First-principles data

Task: estimate the r2SCAN with HSE06 band edges result for a H_i center in monoclinic ZrSi2O6 [C2/c] (under the most favorable growth conditions for the defect) (remark: further charges may be stable).
Answer: ΔEf(q = +1) with the Fermi energy at the VBM -2.36 eV and ΔEf(q = -1) with the Fermi energy at the VBM 7.14 eV

Q: What does DFT (r2SCAN) give for the (20-1) facet of monoclinic Co5Ir [C2/m] (Co termination above Co and Co)?
A: The work function φ is 4.83 eV.

Q: What does r2SCAN+rVV10 give for the (0001) facet of rhombohedral In3Te4 [R-3m] (Te termination above In)?
A: The work of cleavage is 17.9 meV/Å^2 and the half the trace of the surface stress tensor (tensile positive) is 0.2 N/m.

Q: What does hybrid DFT (HSE06) give for the (100) facet of tetragonal Ag2CuVTe4 [P-42m] (half a layer of Ag termination above 2 Te, from the bulk band edges)?
A: The conduction band minimum below the vacuum level is 3.27 eV.

Task: estimate the r2SCAN with HSE06 band edges result for a Sn_i center in LiNbO3-type zinc tin trioxide (under the most favorable growth conditions for the defect) (remark: further charges may be stable).
Answer: ΔEf(q = +4) with the Fermi energy at the VBM -7.98 eV

Task: estimate the DFT (r2SCAN) result for trigonal PbPuTiO6 [P-31c].
Answer: magnetic moment 0.22 Bohr magnetons per atom

Task: estimate the hybrid DFT (HSE06) result for the V_Ti–F_O pair in rutile titanium(IV) oxide (remark: sensitive to the host's soft mode; F_O–v_Ti can rearrange into a lower defect).
Answer: pair binding energy for Fermi energy at mid-gap (energy cost of separating the pair) 0.34 eV and pair binding energy for Fermi level at the host's own trapped electron's level (energy cost of separating the pair) 0.17 eV

Task: estimate the r2SCAN+rVV10 with HSE06 band edges result for a Cl_S center in rhombohedral stannic sulfide [R-3m] (Wyckoff position 6c at (0, 0, 0.36), growth conditions giving the defect its lowest formation energy) (remark: further charges may be stable).
Answer: ΔHf (EF = E_VBM + Eg/2) 0.00 eV

Q: What does DFT (r2SCAN) give for the (110) surface of WBe22 [Fd-3m] (ending in half a plane of Be over 2 Be and 2 Be)?
A: The work function φ is 4.68 eV.

Task: estimate the DFT (r2SCAN) result for the (010) surface of 2-MnP4 [P-1] (ending in P over P and Mn).
Answer: energy of occupied surface states above the valence band maximum 0.11 eV, unoccupied surface-state depth (Ec − Ess) 0.25 eV and half the trace of the surface stress tensor (tensile positive) 1.0 N/m

Task: estimate the DFT (r2SCAN) result for the (100) surface of NbFe6Al5 [Immm] (ending in NbFe6Al5 over NbFe6Al5).
Answer: work function φ 4.69 eV

Task: estimate the DFT (r2SCAN) result for H_i migration in gallium(III) antimonide (1- charge state).
Answer: E_mig for diffusion in three dimensions 0.91 eV